First-principles data

Task: estimate the r²SCAN result for SiB₂O₅ (P2₁2₁2₁).
Answer: G-modulus 94 GPa and elastic modulus 223 GPa

Q: What does r²SCAN give for Sr7Bi8Ru6O42 (P3)?
A: The G-modulus is 40 GPa and the elastic modulus is 104 GPa.

Task: estimate the r2SCAN+U result for Cs₂NiMnO₄ (P2).
Answer: G-modulus 21 GPa and elastic modulus 57 GPa

Q: What does r2SCAN+U give for Cs₂NiFeO₄ (C2)?
A: The G-modulus is 24 GPa and the elastic modulus is 65 GPa.